First-principles data

formula	symmetry	case	method	remark	result	observed
Al4AsCu3S6	R3	-	r²SCAN	-	density 3.54 g/cm³; energy above competing phases 4 meV/atom; cohesive energy 4.25 eV/atom	-
CoNbP	Pnma	(013) slab	r²SCAN	-	work function 4.20 eV	-
KBiO3	Pn-3	(111) surface	r²SCAN	may be polar	surface energy 0.79 J/m²	-
Ni4B2P	Pnma	-	DFT-LDA	-	bulk modulus 257 GPa	-
Bi2CoO6	P4_2/mnm	-	r2SCAN+U	-	largest atomic moment 2.61 μB; magnetisation 0.00 T; size of the spin polarisation at Fermi level 0.00 %; lead of parallel spins over the best other order -8.2 meV per magnetic atom	-
GdLiSn	P6_3mc	-	r²SCAN	-	volume 23.8 Å³ per atom	-
hexagonal-diamond germanium	-	-	r²SCAN	-	shear modulus 55 GPa; Young's modulus 132 GPa	Ge (Fd-3m): shear modulus = 52 GPa (300 K), Young's modulus = 131.6 GPa (isotropic aggregate from single-crystal elastic constants)
GeO6PdTe	P312	(0001) slab, on: cation	r²SCAN	-	adsorption energy of H2O on a metal or metalloid ion -1.21 eV; adsorption energy of NH3 on a metal or metalloid ion -1.52 eV; adsorption energy of H2O on a metal or metalloid ion less that of NH3 0.32 eV	-
O48Ti21W2	Pmm2	-	r²SCAN	-	formation energy -3.16 eV per atom	-
FMg4N2Na2P4RbTh2	I4/mmm	(001) slab	r2SCAN+rVV10	-	surface energy 0.34 J/m²	-
MoO4Rh	Cmmm	-	r2SCAN+U	-	magnetic moment 0.01 μB per atom	-
Ba2O	P4/nmm	(103) surface	r2SCAN+rVV10	-	work function 2.20 eV	-
Be5N4Ti	Pnnm	neutral vacancy on the N sublattice (V_N), N-rich conditions	r²SCAN	-	formation energy 4.94 eV	-
Bi8As16O35	P1	-	r2SCAN+rVV10	-	theoretical least direct gap 2.52 eV	-
Tl2WOS3	Pnma	-	HSE06+D3	-	theoretical band gap 3.13 eV	-
Li3In2AlTe6	I-42d	(105) surface	r2SCAN+rVV10	-	surface energy 0.48 J/m²	-